| Compound | Symmetry | Functional | Remark | Result |
|---|---|---|---|---|
| sodium lithium neptunium bromide Na$_{2}$LiNpBr$_{6}$ | R3 | r²SCAN+rVV10 | - | m$_{h}$ (∥ ab) 50 m_0; effective hole mass along the crystallographic c axis 9.7 m_0 |
| intermetallic MnRh$_{14}$Zn | Amm2 | r2SCAN meta-GGA | - | number of electrons in occupied 3d states per Mn atom 5.5; band center ε_3d − E$_{F}$ of occupied Mn states -2.95 eV; number of electrons in occupied 4d states per Rh atom 8.2; band center ε_4d − E$_{F}$ of occupied Rh states -3.02 eV; number of electrons in occupied 3d states per Zn atom 10; band center ε_3d − E$_{F}$ of occupied Zn states -7.20 eV |
| intermetallic CaCu$_{2}$Ga | P6$_{3}$/mmc | r2SCAN meta-GGA | - | NN Cu–Ga separation 2.45 Å; NN Ca–Cu separation 2.87 Å |
| intermetallic Hf$_{2}$Zn$_{3}$In$_{3}$ | Pmmm | r2SCAN meta-GGA | metallic, and in good metals electrons carry most of the heat | ratio of bulk to shear moduli (K/G) 1.66; longitudinal elastic wave velocity (v$_{l}$) 4.30 km/s; transverse speed of sound 2.49 km/s; average elastic wave velocity v$_{m}$ 2.76 km/s; Debye temperature (Θ$_{D}$) 310 K; amorphous limit of the lattice thermal conductivity 0.73 W/(m K) |